Q: What does DFT (r2SCAN) give for NbMoPt6Zn4 in I4/mmm?
A: The D_calc is 15.29 g/cm³, the average nearest-neighbor distance ⟨dNN⟩ is 2.696 Å, the lattice constant a is 3.987 Å, the c lattice constant is 22.14 Å, the average distance from Mo to its 12 nearest neighbors is 2.797 Å and the average distance from Nb to its 12 nearest neighbors is 2.797 Å.

Task: estimate the DFT (r2SCAN) result for AuInAt4 in I-4.
Answer: D_calc 7.100 g/cm³, average nearest-neighbor distance ⟨dNN⟩ 2.860 Å, lattice constant a 6.557 Å, c lattice constant 12.53 Å and Au-site bond length averaged over the 4 nearest neighbours 2.881 Å

Task: estimate the DFT (r2SCAN) result for Ta8MnMo in P-1.
Answer: D_calc 15.57 g/cm³, average nearest-neighbor distance ⟨dNN⟩ 2.716 Å, lattice constant a 5.418 Å, b 5.423 Å, c lattice constant 6.348 Å and average distance from Mo to its 8 nearest neighbors 2.736 Å

Q: What does DFT (r2SCAN) give for Hf2OS in P63/mmc?
A: The D_calc is 11.84 g/cm³, the average nearest-neighbor distance ⟨dNN⟩ is 2.403 Å, the lattice constant a is 3.158 Å, the c lattice constant is 13.15 Å and the O-site bond length averaged over the 6 nearest neighbours is 2.347 Å.

Q: What does r2SCAN+rVV10 give for Pb2STe in R-3m (at 2 GPa)?
A: The D_calc is 8.249 g/cm³, the average nearest-neighbor distance ⟨dNN⟩ is 3.019 Å and the first-shell ⟨d⟩ at the Pb site is 3.037 Å.

Task: estimate the DFT (r2SCAN) result for ZnV4GaC2 in P-6m2.
Answer: D_calc 6.377 g/cm³, average nearest-neighbor distance ⟨dNN⟩ 2.177 Å, lattice constant a 2.912 Å, c lattice constant 12.87 Å and Zn-site bond length averaged over the 12 nearest neighbours 2.821 Å

Task: estimate the DFT (r2SCAN) result for SrCaBiBr in R3m.
Answer: D_calc 4.856 g/cm³, average nearest-neighbor distance ⟨dNN⟩ 3.227 Å, lattice constant a 4.752 Å, c lattice constant 21.85 Å and Bi-site bond length averaged over the 6 nearest neighbours 3.206 Å

Task: estimate the r2SCAN+rVV10 result for Hf2SnNbSe8 in P3m1.
Answer: D_calc 6.723 g/cm³, average nearest-neighbor distance ⟨dNN⟩ 2.662 Å, lattice constant a 3.712 Å, c lattice constant 24.85 Å and Nb-site bond length averaged over the 6 nearest neighbours 2.646 Å

Measurements on SrO (Fm-3m) find a density of 4.99 g/cm³ (rock salt, 300 K, X-ray density) and a = 5.15 Å (rock salt).
Q: What does DFT (PBEsol) give for rock salt strontium monoxide?
A: The D_calc is 5.085 g/cm³, the average nearest-neighbor distance ⟨dNN⟩ is 2.567 Å, the lattice constant a is 5.134 Å and the Sr-site bond length averaged over the 6 nearest neighbours is 2.567 Å.

Task: estimate the DFT (r2SCAN) result for NbTiSi2 in Pmn21.
Answer: D_calc 5.446 g/cm³, average nearest-neighbor distance ⟨dNN⟩ 2.486 Å, lattice constant a 3.680 Å, b 6.506 Å, c lattice constant 5.016 Å and Nb-site bond length averaged over the 7 nearest neighbours 2.657 Å

Q: What does DFT (r2SCAN) give for CaCu2SiP in I4mm?
A: The D_calc is 4.799 g/cm³, the average nearest-neighbor distance ⟨dNN⟩ is 2.465 Å, the lattice constant a is 3.991 Å, the c lattice constant is 9.829 Å and the Cu-site bond length averaged over the 4 nearest neighbours is 2.389 Å.

Experiment gives CdIn2S4 (cadmoindite, Fd-3m) a density of 4.85 g/cm³ (given as specific gravity).
Task: estimate the hybrid DFT (HSE06) result for cadmium thioindate in I4/m.
Answer: D_calc 4.161 g/cm³, average nearest-neighbor distance ⟨dNN⟩ 2.508 Å, lattice constant a 7.485 Å, c lattice constant 6.701 Å and S-site bond length averaged over the 3 nearest neighbours 2.535 Å